With r2SCAN, we obtain for a Ga atom (bonded to 5 O; 3.36 Å from the defect) at an O vacancy (charge +2; the missing O was bonded to 1 In, 1 Ga and 2 Zn; nearest metals Zn at 2.1 Å, Zn at 2.3 Å, In at 2.5 Å, Zn at 3.0 Å and Ga at 3.1 Å) in amorphous InGaZnO4 (cooled at 3 K/ps) (remark: not checked against measurements; a learned potential made the glass; includes a lasting rearrangement of the glass; without the cell's charged background, about 0.2 eV higher per unit of positive charge; with the core hole its sign may differ) an initial-state Ga 1s binding-energy shift (relative to its element's mean in the defect-free film) of 0.17 eV and an initial-state Ga 1s binding-energy shift (relative to the same atom without the defect) of 0.10 eV.

With r2SCAN, we obtain for a Ga atom (bonded to 4 O; 3.79 Å from the defect) at an O vacancy (charge +2; the missing O was bonded to 3 Ga; nearest metals Ga at 2.2 Å, Ga at 2.3 Å, Ga at 2.7 Å, Ga at 3.3 Å and Ga at 3.8 Å) in amorphous-phase Ga2O3 (remark: not checked against measurements; a learned potential made the glass; without the cell's charged background, about 0.2 eV higher per unit of positive charge; with the core hole its sign may differ) an initial-state Ga 1s binding-energy shift (relative to its element's mean in the defect-free film) of -0.10 eV and an initial-state Ga 1s binding-energy shift (relative to the same atom without the defect) of 0.58 eV.